Calculated properties

compound, space group, functional, ΘD (elastic) [K]
lithium yttrium telluride LiYTe2, #141, HSEsol+SOC, 245.3